| Crystal | Symmetry | System | Functional | Remark | Highest zone-center phonon frequency [cm⁻¹] |
|---|---|---|---|---|---|
| monoclinic AgBO2 | #12 | - | rev-vdW-DF2 | without LO-TO splitting | 1207 |
| cubic TiNiCuAl | #216 | biaxially strained by -1% in the (001) plane | HSE12s | without LO-TO splitting | 320 |
| orthorhombic VPd | #51 | uniaxially strained by -0.75% along [100] | MACE-MPA-0 (machine-learned potential) | without LO-TO splitting | 204 |
| monoclinic InGa3As3N | #6 | +3.6% [001] uniaxial strain, lateral dimensions fixed | PBEsol | without LO-TO splitting | 533 |